Compound  System  Theory  on-site IFC of K (softest axis) [eV/Å²]  Intermediate principal on-site spring constant k_mid of potassium [eV/Å²]  on-site IFC of K (stiffest axis) [eV/Å²]
ZB indium(III) phosphide  K_In defect, relaxed off-site K configuration, -2 charge state  r²SCAN  2.9  2.9  6.0